Crystal  Case  Functional  Remark  CBM depth below vacuum [eV]
ordered BiSbS₁.₅TeSe₀.₅  nanosheet  HSE06@PBE  doubtful  4.09
NiClI  nanosheet, biaxially strained in plane by +1%  HSE03  doubtful  4.67
BN (boron nitride)  nanosheet  rev-vdW-DF2  -  1.68
ScGeBiTe4  sheet  DFT-HSE06  doubtful  4.83
HfSSe  sheet, +2.4% biaxial strain in its plane  DFT-PBEsol  -  5.13
MoO3  sheet, -0.8% biaxial strain in its plane  revPBE  -  6.58
CaH₄ZnO₄  nanosheet  DFT-PBE  -  1.52
AuBr (gold monobromide)  nanosheet  PBE0@PBE  -  2.67
ordered InTe₀.₂₅Se₀.₅S₀.₂₅  nanosheet  DFT-HSE06  doubtful  3.83
AuHO₂  nanosheet, ε_xx = +1.5%, other strain components zero, x ∥ shortest lattice vector  DFT-PBEsol  doubtful  5.23
ordered TlGaS₁.₅Te₀.₅  nanosheet  DFT-PBEsol  doubtful  4.85
ordered TiS₀.₅Se₁.₅  nanosheet, in the Sn₂SSe₃ lattice  DFT-PBE  -  5.38
WCrO6  sheet, on the lattice of WMoO6  DFT-HSE06  doubtful  8.29
ordered W₀.₅Mo₀.₅Se₀.₅Te₁.₅  nanosheet  r2SCAN+rVV10  doubtful  3.70
ZrSSe  nanosheet, in the SnSSe lattice  DFT-PBE  -  5.14
BiMnSbTe₄  nanosheet  DFT-PBE  -  4.06